DFT results

compound & space group & functional & E$_{f}$ [eV atom⁻¹] \\
\hline
tetragonal SmLaSb$_{2}$Te$_{2}$ & P4mm & PBEsol & -1.19 \\